Calculated properties

MoSeTe (P-6m2) / r2SCAN+rVV10 (remark: without LO-TO splitting) / highest Γ-point phonon frequency 341 cm-1
YAlO3 (R-3) / DFT-PBEsol / calculated Eg^dir 4.836 eV
KEuPd5Zn5 (Cmm2), on the lattice of KEuPd5Cu5 / DFT-PBEsol / calculated energy band gap 0.00 eV
ordered Hf0.5Zr0.25Ti0.25O2 (I-42m), +2% uniaxial strain along [110], other dimensions held / DFT-PBEsol / direction-averaged hole mass mh (harmonic mean) 1.619 m_0 / E(ε) − E(0) 3.408 meV/atom / uniaxial stress (+ tensile, − compressive) 5.545 GPa
RuCoNiAl6 (P3m1) / MACE-MPA-0 (machine-learned potential) / lowest zone-centre optic mode frequency (negative when imaginary) 72.21 cm-1
2H-WSe2 (P63/mmc), +1% biaxial strain in the (0001) plane, other dimensions held / PBE+D3(BJ) / conduction-band effective mass 0.48 m_0
HfWTe8 (P422) / DFT-PBEsol / formation energy -0.26 eV atom⁻¹
NaTi2CAs (P4mm), on the lattice of NaTi2CP / MACE-MPA-0 (machine-learned potential) (remark: without LO-TO splitting) / highest Γ-point phonon frequency 483 cm-1
Ta2NbN3 (P-6), +1% biaxial strain in the (10-10) plane / r2SCAN+rVV10 (remark: doubtful) / N(E) within ~0.2 eV of EF 0.094 states/eV per atom
Hf2S (P63/mmc), +1.5% biaxial strain in the (11-20) plane, other dimensions held / DFT-PBE / mean NN distance 2.656 Å / shortest Hf nearest-neighbour distance 2.656 Å / longest Hf–neighbour distance in the first coordination sphere 2.664 Å
K2TaVO6 (Fm-3m), on the lattice of K2TaNbO6 / PET-OMAD-S (machine-learned potential) / polycrystalline shear modulus in the Voigt-Reuss-Hill approximation 81.43 GPa / Hill-averaged Young's modulus 201.7 GPa / single-crystal elastic constant C11 212.1 GPa / single-crystal elastic constant C12 86.98 GPa / single-crystal elastic constant C44 97.14 GPa / Voigt-Reuss-Hill Poisson ratio ν_VRH 0.239
Cu2TlSe2 (I4/mmm), +1.2% biaxial strain in the (100) plane / DFT-PBE / calculated energy band gap 0.00 eV
Zn2SSe (P-4m2), -1.5% uniaxial strain along [100] / HSE06@PBE / calculated energy band gap 2.69 eV
ordered Mg0.5Cd0.5 (Fd-3m), on the lattice of LiCd / DFT-PBE (remark: without LO-TO splitting) / highest Γ-point phonon frequency 293 cm-1
Li4AgF5 (R-3m) / PET-MAD-S 1.6 (machine-learned potential) / single-crystal elastic constant C44 1.95 GPa / Voigt-Reuss-Hill Poisson ratio ν_VRH 0.393
CoPtNi (Imm2), +2% biaxial strain in the (001) plane / DFT-PBEsol / total magnetic moment per atom 0.96 Bohr magnetons per atom
K2Te (P63/mmc) / DFT (LDA) / theoretical density 3.353 g/cm³ / mean NN distance 3.403 Å / lattice parameter a 5.666 Å / lattice constant c 7.331 Å / mean distance d_avg of the 3 nearest atoms from the Te site 3.271 Å; vs expt.: K2Te (phase not stated): density = 2.51 g/cm³ (cubic)
BiSbSeTe2, sheet, +2% biaxial strain in its plane / DFT-PBE (remark: without LO-TO splitting) / highest Γ-point phonon frequency 165 cm-1
CoCu2 (Fm-3m) / DFT-PBE / lattice parameter a 5.534 Å / theoretical density 7.290 g/cm³ / mean NN distance 2.396 Å
MgSnS2, sheet / PET-MAD-S 1.6 (machine-learned potential) / formation energy -0.85 eV atom⁻¹
HfZr3O8 (I-42m), +1.5% biaxial strain in the (110) plane / DFT-PBEsol / atomic volume 11.3 Å^3/atom
BiAl3O6 (R3) / DFT (LDA) / formation energy -2.70 eV atom⁻¹
AgInCr2O8 (I-4) / MACE-MPA-0 (machine-learned potential) / atomic volume 12.3 Å^3/atom
Ag2CuSn (Pmm2) / PET-MAD-S 1.6 (machine-learned potential) / formation energy 0.09 eV atom⁻¹
Ba3MgP2O (P4/mmm) / SevenNet-l3i5 (machine-learned potential) / formation energy -1.26 eV atom⁻¹
NdMn6Ge6 (P6/mmm) / DFT-PBE / lattice parameter a 5.229 Å / lattice constant c 8.181 Å
ZrAsBr, sheet, +1% biaxial strain in its plane / DFT-PBEsol (remark: doubtful) / electron affinity 4.43 eV
TiSi2O6 (C222) / DFT-PBEsol / atomic volume 15.7 Å^3/atom
Pb3C2Ge (P3m1) / PET-OMAD-S (machine-learned potential) / atomic volume 22.0 Å^3/atom
KZn2Al2 (I4/mmm) / DFT-PBEsol / lowest zone-centre optic mode frequency (negative when imaginary) 73.26 cm-1
Pb2TiSnO6 (Pmm2) / revTPSS / calculated energy band gap 2.01 eV
RbNdTe2 (R-3m) / DFT-PBEsol / N(E) within ~0.2 eV of EF 1.678 states/eV per atom / average band velocity magnitude at EF 0.532 10⁵ m/s / spin polarization ratio near the Fermi energy 99.74 % / maximum local spin moment 2.987 Bohr magnetons